DFT results

According to DFT (r2SCAN), the Sr-Ag-Al compound SrAg6Al2 [No. 123] has a volume of 20.1 Å^3/atom.
At the DFT (r2SCAN) level, Y3As2Se [No. 71] shows a volume of 24.4 Å^3/atom.
According to DFT (r2SCAN), half-Heusler LiInSi has a volume of 20.2 Å^3/atom.
At the DFT (r2SCAN) level, the V-Fe-Ga compound V3Fe2Ga2 [No. 166] shows a volume of 12.9 Å^3/atom.
According to DFT (r2SCAN), V8Al4C3N [No. 164] has a volume of 11.7 Å^3/atom.
According to r2SCAN+rVV10, the silver cadmium palladium chloride Ag2CdPdCl6 [No. 1] has a volume of 23.2 Å^3/atom.
At the r2SCAN+U level, SrCoAsO6 [No. 149] shows a volume of 12.4 Å^3/atom.
At the DFT (r2SCAN) level, FrK2Ga9 [I-4m2] shows a volume of 24.8 Å^3/atom.
At the DFT (r2SCAN) level, the yttrium copper selenide YCuSe2 [No. 1] shows a volume of 24.1 Å^3/atom.
According to DFT (r2SCAN), RaLaCuO2(BO3) [P4bm] has a volume of 13.4 Å^3/atom.
At the r2SCAN+rVV10 level, the silver copper sulfide AgCuS6 [No. 12] shows a volume of 20.9 Å^3/atom.
According to DFT (r2SCAN), the yttrium platinum silicide Y2PtSi3 [No. 69] has a volume of 19.5 Å^3/atom.